r2SCAN run on InGaZnO4 with an amorphous structure, O atom (bonded to 3 In; 3.41 Å from the defect) at interstitial H (charge -1; as H on metal; nearest metals In at 1.8 Å, In at 1.9 Å, Ga at 3.1 Å, Ga at 3.2 Å and Zn at 3.4 Å) (remark: such values missed their lab check; a learned potential made the glass; usually not the lowest form at this charge; includes a lasting rearrangement of the glass) finished: ¹⁷O quadrupole coupling C_Q (eQV_zz/h) = 6.23 MHz, EFG asymmetry parameter η = 0.41